Simulation summary

bismuth monosulfide (BiS) (space group #12), under an applied pressure of 3 GPa
functional: PBEsol+D3(BJ)
mean density of states in a window of roughly ±0.4 eV centred on EF: 0.367 states/eV per atom

Sc₂Cu₄SiGeC₂ (space group #38)
functional: DFT-LDA
mean density of states in a window of roughly ±0.2 eV centred on EF: 0.416 states/eV per atom

Ru₄PtGa₅ (space group #123)
functional: PET-MAD-S 1.6 (machine-learned potential)
bulk modulus B: 187 GPa

LaV₂B₂ (space group #139)
functional: GGA-PBEsol
cell volume per atom: 15.0 Å3/atom

Si₂SO₃ (space group #5), C2-ordered, unlike-pair fraction 54%
functional: DFT-LDA
theoretical band gap: 4.77 eV

MgCd₂Sc₆Pb₃ (space group #12)
functional: GGA-PBEsol
ΔHf: -0.36 eV atom⁻¹

ZnCdHg₄Se₂Te₄ (space group #5)
functional: r2SCAN meta-GGA
remark: doubtful
harmonic average of the effective mass of holes over crystal directions: 1.236 m0

ZnPb2Sn2Te5 (space group R3m)
functional: r2SCAN meta-GGA
remark: doubtful: this method may have relaxed the cell to another structure than the given one
cell volume per atom: 33.0 Å3/atom